amorphous indium-zinc oxide (1:5 In:Zn), Zn atom (bonded to 4 O; 3.68 Å from the defect) at interstitial H (charge -1; as H on metal; nearest metals Zn at 1.6 Å, Zn at 1.8 Å, Zn at 2.2 Å, Zn at 3.3 Å and Zn at 3.3 Å)
functional: r2SCAN meta-GGA
remark: such values missed their lab check; a learned potential made the glass; usually not the lowest form at this charge; includes a lasting rearrangement of the glass
⁶⁷Zn NMR quadrupolar coupling parameter C_Q: 24.3 MHz
asymmetry parameter η of the electric field gradient tensor: 0.31

amorphous Ga-Zn oxide (Ga:Zn = 1:5), Zn atom (bonded to 4 O; 3.97 Å from the defect) at interstitial H (charge +1; as a hydroxyl; nearest metals Zn at 2.4 Å, Ga at 2.5 Å, Zn at 2.6 Å, Zn at 2.6 Å and Zn at 2.8 Å)
functional: LAK on r2SCAN geometries
remark: such values missed their lab check; a learned potential made the glass; includes a lasting rearrangement of the glass
⁶⁷Zn NMR quadrupolar coupling parameter C_Q: 28.1 MHz

a-In–Ga–Zn–O with cation ratio In:Ga:Zn = 2:1:3, Zn atom (bonded to 4 O; 2.48 Å from the defect) at interstitial H (charge -1; as H on metal; nearest metals In at 1.8 Å, Zn at 2.4 Å, Zn at 2.5 Å, In at 2.8 Å and Zn at 3.0 Å)
functional: LAK on r2SCAN geometries
remark: such values missed their lab check; a learned potential made the glass; usually not the lowest form at this charge
⁶⁷Zn NMR quadrupolar coupling parameter C_Q: 21.7 MHz

amorphous indium-zinc oxide (1:2 In:Zn), Zn atom (bonded to 4 O; 3.04 Å from the defect) at an O vacancy holding two H (charge 0; as two H on metals; the missing O was bonded to 2 In and 2 Zn; nearest metals In at 2.1 Å, Zn at 2.2 Å, Zn at 2.4 Å, In at 2.8 Å and Zn at 3.0 Å)
functional: LAK on r2SCAN geometries
remark: such values missed their lab check; a learned potential made the glass; includes a lasting rearrangement of the glass; the sign means little, as η is near 1
⁶⁷Zn NMR quadrupolar coupling parameter C_Q: -16.5 MHz

amorphous In-Zn oxide (In:Zn = 1:3), Zn atom (bonded to 4 O; 3.71 Å from the defect) at an O vacancy with one H 3.2 Å away (charge -1; as H on metal; the missing O was bonded to 4 Zn; the metals nearest to the vacant site are Zn at 1.5 Å, Zn at 1.6 Å, Zn at 2.0 Å, Zn at 2.7 Å and Zn at 3.2 Å)
functional: r2SCAN meta-GGA
remark: such values missed their lab check; a learned potential made the glass; it may ionize in a larger cell; metals trap two of the electrons, and in HSE06 such forms are almost never as stable as charge +1
⁶⁷Zn NMR quadrupolar coupling parameter C_Q: -15.6 MHz
asymmetry parameter η of the electric field gradient tensor: 0.59

amorphous gallium-zinc oxide (1:1 Ga:Zn), Zn atom (bonded to 5 O; to 4 O without the defect; 2.72 Å from the defect) at interstitial H (charge -1; as a hydroxyl; nearest metals Zn at 2.4 Å, Ga at 2.5 Å, Ga at 2.6 Å, Zn at 2.7 Å and Ga at 3.0 Å)
functional: r2SCAN meta-GGA
remark: such values missed their lab check; a learned potential made the glass; metals trap two of the electrons; includes a lasting rearrangement of the glass; the sign means little, as η is near 1
⁶⁷Zn NMR quadrupolar coupling parameter C_Q: -7.4 MHz
asymmetry parameter η of the electric field gradient tensor: 0.95

a-In–Ga–Zn–O with cation ratio In:Ga:Zn = 10:1:1, Zn atom (bonded to 4 O; 3.25 Å from the defect) at an O vacancy with one H 3.3 Å away (charge -1; as H on metal; the missing O was bonded to 2 Ga and 1 Zn; the metals nearest to the vacant site are Ga at 1.6 Å, In at 2.0 Å, Ga at 2.2 Å, Zn at 3.3 Å and In at 3.7 Å)
functional: r2SCAN meta-GGA
remark: such values missed their lab check; a learned potential made the glass; it may ionize in a larger cell; metals trap two of the electrons, and in HSE06 such forms are almost never as stable as charge +1; includes a lasting rearrangement of the glass
⁶⁷Zn NMR quadrupolar coupling parameter C_Q: -15.4 MHz
asymmetry parameter η of the electric field gradient tensor: 0.49

amorphous gallium-zinc oxide (1:2 Ga:Zn), Zn atom (neighbours O at 1.89, 1.89, 2.13 and 2.14 Å; nearest metal Zn at 2.73 Å; 3.43 Å from the defect) at an O vacancy (charge +2; the missing O was bonded to 3 Zn; nearest metals Zn at 1.8 Å, Zn at 1.9 Å, Ga at 3.0 Å, Ga at 3.1 Å and Ga at 3.2 Å)
functional: HSE06 on r2SCAN geometries
remark: such values missed their lab check; a learned potential made the glass; includes a lasting rearrangement of the glass
⁶⁷Zn NMR quadrupolar coupling parameter C_Q: -34.6 MHz
asymmetry parameter η of the electric field gradient tensor: 0.61

a-In–Ga–Zn–O with cation ratio In:Ga:Zn = 2:1:1, Zn atom (bonded to 4 O; to 5 O without the defect; 3.02 Å from the defect) at interstitial H (charge -1; as a hydroxyl; nearest metals Zn at 2.4 Å, Zn at 2.4 Å, Ga at 2.8 Å, In at 2.9 Å and Ga at 3.0 Å)
functional: LAK on r2SCAN geometries
remark: such values missed their lab check; a learned potential made the glass; it may ionize in a larger cell; metals trap two of the electrons, and in HSE06 such forms are almost never as stable as charge +1
⁶⁷Zn NMR quadrupolar coupling parameter C_Q: -19.5 MHz

a-In–Ga–Zn–O with cation ratio In:Ga:Zn = 1:3:6, Zn atom (bonded to 5 O; 3.74 Å from the defect) at an O vacancy (charge 0; the missing O was bonded to 1 Ga and 2 Zn; nearest metals Zn at 1.3 Å, Ga at 1.6 Å, Ga at 2.8 Å, Zn at 2.9 Å and Zn at 3.4 Å)
functional: LAK on r2SCAN geometries
remark: such values missed their lab check; a learned potential made the glass
⁶⁷Zn NMR quadrupolar coupling parameter C_Q: 22.2 MHz

a-In–Ga–Zn–O with cation ratio In:Ga:Zn = 1:4:1, Zn atom (bonded to 4 O; 3.89 Å from the defect) at an O vacancy with one H 3.1 Å away (charge -1; as H on metal; the missing O was bonded to 3 Ga; the metals nearest to the vacant site are Ga at 1.6 Å, Ga at 2.3 Å, Ga at 2.6 Å, Ga at 3.0 Å and Zn at 3.2 Å)
functional: HSE06 on r2SCAN geometries
remark: such values missed their lab check; a learned potential made the glass; it may ionize in a larger cell; metals trap two of the electrons, and in HSE06 such forms are almost never as stable as charge +1; includes a lasting rearrangement of the glass
⁶⁷Zn NMR quadrupolar coupling parameter C_Q: 23.6 MHz

a-In–Ga–Zn–O with cation ratio In:Ga:Zn = 5:1:3, Zn atom (neighbours O at 1.96, 1.96 and 1.98 Å; H at 1.62 Å; nearest metal Zn at 2.69 Å; 1.62 Å from the defect) at an O vacancy holding one H (charge +1; as H on metal; the missing O was bonded to 3 In and 1 Zn; nearest metals Zn at 1.9 Å, In at 2.1 Å, In at 2.2 Å, In at 2.8 Å and Zn at 3.0 Å)
functional: LAK on r2SCAN geometries
remark: such values missed their lab check; a learned potential made the glass; the sign means little, as η is near 1
⁶⁷Zn NMR quadrupolar coupling parameter C_Q: 12.5 MHz
asymmetry parameter η of the electric field gradient tensor: 0.92

amorphous gallium-zinc oxide (2:1 Ga:Zn), Zn atom (bonded to 4 O; 3.37 Å from the defect) at an O vacancy holding one H (charge +1; as H on metal; the missing O was bonded to 2 Ga and 2 Zn; nearest metals Zn at 1.9 Å, Ga at 1.9 Å, Zn at 2.4 Å, Ga at 2.4 Å and Zn at 3.4 Å)
functional: HSE06 on r2SCAN geometries
remark: such values missed their lab check; a learned potential made the glass
⁶⁷Zn NMR quadrupolar coupling parameter C_Q: 17.3 MHz

amorphous In-Ga-Zn oxide (In:Ga:Zn = 1:1:2), Zn atom (bonded to 5 O; 2.93 Å from the defect) at an O vacancy holding one H (charge -1; as H on metal; the missing O was bonded to 1 In, 1 Ga and 2 Zn; nearest metals In at 1.6 Å, Ga at 1.6 Å, Zn at 2.5 Å, Ga at 2.9 Å and Zn at 2.9 Å)
functional: HSE06 on r2SCAN geometries
remark: such values missed their lab check; a learned potential made the glass; metals trap two of the electrons, and in HSE06 such forms are almost never as stable as charge +1
⁶⁷Zn NMR quadrupolar coupling parameter C_Q: 15.1 MHz

a-In–Ga–Zn–O with cation ratio In:Ga:Zn = 1:2:1, Zn atom (bonded to 4 O; 3.02 Å from the defect) at interstitial H (charge -1; as a hydroxyl; nearest metals In at 2.5 Å, Zn at 2.6 Å, In at 2.7 Å, In at 2.7 Å and Zn at 2.8 Å)
functional: HSE06 on r2SCAN geometries
remark: such values missed their lab check; a learned potential made the glass; it may ionize in a larger cell; metals trap two of the electrons, and in HSE06 such forms are almost never as stable as charge +1; includes a lasting rearrangement of the glass
⁶⁷Zn NMR quadrupolar coupling parameter C_Q: -23.1 MHz

amorphous In-Ga-Zn oxide (In:Ga:Zn = 1:3:2), Zn atom (bonded to 4 O at 1.92 to 2.15 Å), defect-free, quenched sample 6
functional: LAK on r2SCAN geometries
remark: such values missed their lab check; a learned potential made the glass; the sign means little, as η is near 1
⁶⁷Zn NMR quadrupolar coupling parameter C_Q: 24.1 MHz